DFT results

Within ωB97M-V/SMD//B3LYP-D4, the third transition state in the aqueous cleavage of the Ge-Ge bond of Ge(OH)3-GeH3 (a cluster model of germanium) by NH2O⁻ (3 further explicit waters, etchant at 1 mol/L, associative path; at this point: H transfer) is found to have a charge of the central Ge in Knizia's intrinsic atomic orbital scheme of 1.73 e and an intrinsic atomic orbital (IAO) charge of the departing germanium of -0.07 e.

Within ωB97M-V/SMD//B3LYP-D4, the second transition state in the aqueous cleavage of the Ge-Ge bond of GeH2(GeH3)-GeH3 (a cluster model of germanium) by F⁻ (1 further explicit water, etchant at 1 mol/L, direct path with no adduct; at this point: Ge-O forms and H transfer) is found to have a charge of the central Ge in Knizia's intrinsic atomic orbital scheme of 0.72 e, an intrinsic atomic orbital (IAO) charge of the departing germanium of -0.08 e and a Wiberg bond index of the forming Ge–O bond of 0.38.

Within ωB97M-V/SMD//B3LYP-D4, TS3 of aqueous Ge-Si bond cleavage in GeH(OH)₂-SiH₃ (a SiGe cluster model) by OH⁻ with N(CH₃)₄⁺ (3 further explicit waters, etchant at 1 mol/L, its parts already together, associative path; at this point: H transfer) is found to have a charge of the central Ge in Knizia's intrinsic atomic orbital scheme of 1.45 e and an intrinsic atomic orbital (IAO) charge of the departing silicon of -0.03 e.

the third transition state in the aqueous cleavage of the Ge-Ge bond of Ge(OGeH3)3-GeH3 (a cluster model of germanium under its native oxide) by F⁻ (3 further explicit waters, etchant at 1 mol/L, associative path; at this point: Ge-O forms) was studied in ωB97M-V/SMD//B3LYP-D4 (remark: the vibrations don't confirm a saddle), where its charge of the central Ge in Knizia's intrinsic atomic orbital scheme equals 1.79 e, its intrinsic atomic orbital (IAO) charge of the departing germanium equals -0.41 e and its Wiberg bond index of the forming Ge–O bond equals 0.03.